crystal & space group & method & result \\
\hline
rhombohedral BaRhIrZn & R3m, rhombohedral & r2SCAN meta-GGA & main component V_zz of the EFG tensor at Ir 14.8 ×10²¹ V/m²; asymmetry parameter η of the Ir EFG tensor 0.00; Ir NQCC (absolute value) 292 MHz; maximum iridium nuclear quadrupole resonance (NQR) frequency 146 MHz \\
trigonal Sc3Cu2Au & P-3m1, trigonal & r2SCAN meta-GGA & main component V_zz of the EFG tensor at Au -0.51 ×10²¹ V/m²; asymmetry parameter η of the Au EFG tensor 0.00; Au NQCC (absolute value) 6.76 MHz; maximum gold nuclear quadrupole resonance (NQR) frequency 3.38 MHz \\